Formula, Case, Theory, Atoms-in-molecules (AIM) charge of the reacting W atom at the transition state [e], Atoms-in-molecules (AIM) charge of the reacting C atom at the transition state [e], Atoms-in-molecules (AIM) charge of the reacting H atom at the transition state [e]
bare tungsten(110), "reaction SiMe(NMe2)3 → C7H20N3Si* + H* (by C-H scission; SiMe(NMe2)3 = tris(dimethylamino)(methyl)silane), 1.13 nm² periodic slab model", r²SCAN+rVV10, 0.18, -1.01, -0.08